Simulation summary

Compound & Space group & System & Method & Remark & Result \\
\hline
BaCuGaSr & R3m & - & DFT-PBEsol & doubtful & unscreened plasma frequency along c 2.184 eV; out-of-plane (c-axis) ρλ product 30.73 10⁻¹⁶ Ω m² \\
Cl6Cu2Zr & R-3 & - & DFT (r2SCAN) & doubtful & harmonic mean of the directional hole effective masses 2.382 mₑ \\
CGe4Sn & I-4m2 & P = 2 GPa & DFT (r2SCAN) & - & average volume per atom 20.1 Å³ per atom \\
Ag2CdI4 & I-42m & +2.4% biaxial strain in the (100) plane & vdW-DF-cx & - & lowest Γ-point phonon frequency excluding acoustic modes (imaginary reported as negative) 24.38 cm⁻¹ \\
Ag2SrTe2 & P-3m1 & - & DFT (LDA) & - & electron effective mass 0.09 mₑ \\
AsN3Nb2Ta2 & Pmm2 & - & PET-OMat-S (machine-learned potential) & - & average volume per atom 12.7 Å³ per atom \\
Cu3Rh2 & I4/mmm & P = 4 GPa & DFT (r2SCAN) & - & average volume per atom 12.3 Å³ per atom \\
B2NP & Pmc21 & - & LDA (VWN) & - & calculated bandgap 0.94 eV \\
SiV5 & R-3m & - & TM & doubtful: the cells may differ in a second way, such as a distortion that only some of them made, so their differences needn't come from the stated change & D(E) averaged from about 0.2 eV below to about 0.2 eV above E_F 0.954 states/eV per atom \\
CSiTi2 & P4/mmm & under uniaxial strain of +1% in the [100] direction, other dimensions fixed & DFT (r2SCAN) & - & calculated bandgap 0.00 eV \\
GeMg4Mn4Si3 & I4mm & - & DFT (r2SCAN) & not the ground state; doubtful: the cells may be in different spin or electronic states, so their differences needn't come from the stated change & average volume per atom 15.9 Å³ per atom \\
AlGa3P2Sb2 & R3m & - & DFT (LDA) & - & average volume per atom 23.8 Å³ per atom \\
AuKNa2Se2 & Pnnm & - & N12 & - & electron effective mass 0.64 mₑ \\
AlAs4NSb4 & I-4 & uniaxially strained by -0.5% along [110] & DFT-PBEsol & - & average volume per atom 23.6 Å³ per atom \\
NiAs-type IrSn & - & P = 1.5 GPa & hybrid DFT (HSE06) & without LO-TO splitting & top zone-centre optical mode 178 cm⁻¹ \\
TaMo7 & Cmmm & - & hybrid DFT (HSE06) & - & heat of formation -0.07 eV/atom \\